a film of orthorhombic BaPdS$_2$(110) on hexagonal WSe$_2$(0001), coincidence cell 2 was studied in r²SCAN+rVV10, where its work of separation equals 0.368 J/m^2, its shortest interatomic distance across the interface equals 3.37 angstrom and its interfacial dipole equals -0.363 eV.

a film of hexagonal CrSb(10$\bar{1}$1) on hexagonal BN(0001), coincidence cell 2 was studied in r²SCAN+rVV10, where its shortest interatomic distance across the interface equals 2.33 angstrom and its interfacial dipole equals 0.845 eV.

Within r²SCAN+rVV10, Fm-3m Al(100) on Pnma PbCl2(100) is found to have a shortest interatomic distance across the interface of 2.22 angstrom and an interfacial dipole of -0.990 eV.

R-3m Sr3V2O8(01-15) on P-4m2 AlGaAs2(100) [zincblende (110)], fit 2 was studied in r²SCAN+rVV10, where its work of separation equals 0.983 J/m^2, its shortest interatomic distance across the interface equals 1.83 angstrom and its interfacial dipole equals -1.27 eV.

Within r²SCAN+rVV10 with HSE06 band edges, a film of tetragonal YB$_4$(110) on tetragonal SrTiN$_2$(001) (remark: this method failed a lab check: a barrier's change between two metals on one substrate) is found to have an electron Schottky barrier of 0.0795 eV and a hole Schottky barrier of 1.84 eV.

Within r²SCAN+rVV10, a film of hexagonal ZnO(11$\bar{2}$0) on orthorhombic BiNbO$_4$(010) is found to have a work of separation of 1.07 J/m^2, a shortest interatomic distance across the interface of 2.03 angstrom and an interfacial dipole of 1.67 eV.

Within r²SCAN+rVV10, a film of NaCl-type KH(110) on hexagonal ZnO(11$\bar{2}$0) is found to have a work of separation of 1.27 J/m^2, a shortest interatomic distance across the interface of 1.61 angstrom and an interfacial dipole of -2.52 eV.

Within r²SCAN+rVV10, a film of body-centered cubic Li(110) on cubic ScAl$_3$(110), coincidence cell 4 is found to have a work of separation of 1.68 J/m^2, a shortest interatomic distance across the interface of 2.64 angstrom and a contact potential V$_c$ of -0.888 eV.

Fd-3m YNi2(110) on F-43m CdS(110) was studied in r²SCAN+rVV10 (remark: this method failed a lab check: work of separation), where its work of separation equals 2.16 J/m^2.

Within HSE06 + SOC, the Al$_x$Ga$_{1-x}$N (x = 0.1875)–In$_{0.1875}$Al$_{0.6875}$Ga$_{0.125}$N heterointerface, pseudomorphic on Al$_{0.1875}$Ga$_{0.8125}$N(0001) (remark: this method failed a lab check: barrier for holes) is found to have a valence band offset ΔE$_v$ (positive if lower in In$_{0.1875}$Al$_{0.6875}$Ga$_{0.125}$N) of 0.189 eV.

Im-3m Li(110) on P63/mmc Mg(0001) was studied in r²SCAN+rVV10, where its work of separation equals 1.17 J/m^2, its shortest interatomic distance across the interface equals 2.79 angstrom and its contact potential V$_c$ equals -0.601 eV.

Within DFT-r2SCAN, Y2Zn5Si in Cmcm is found to have a total magnetic moment per atom of 0.0 Bohr magnetons per atom.